Q: What does PBE0-D3(BJ)/SMD//B3LYP-D4 give for the aqueous hydrolysis of the Si-N bond of Si(OSiH$_{3}$)$_{3}$-NHSiH$_{3}$ (SiON cluster model) assisted by H$_{3}$PO$_{4}$ (with 3 extra explicit water molecules and 1 M etchant, via an associative route) (remark: this method missed its lab check; ωB97M-V's Si-N barriers are far below those from measured etch rates)?
A: The ΔG‡ at 25 °C (maximum rise in G from the reactants or any prior minimum) is 67.7 kJ/mol and the log10 k (Eyring, per bond, k in s⁻¹, 25 °C, 1 M etchant) is 0.9.

Task: estimate the ωB97M-V/C-PCM//B3LYP-D4 result for the aqueous cleavage of the B-O bond of B(OH)2-OSi(OH)3 (a cluster model of borosilicate glass) by water (helped by HF) (3 further explicit waters, etchant at 1 mol/L, associative path) (remark: this method missed its lab check).
Answer: ΔG‡ at 25 °C (maximum rise in G from the reactants or any prior minimum) 65.2 kJ/mol and log10 k (Eyring, per bond, k in s⁻¹, 25 °C, 1 M etchant) 1.4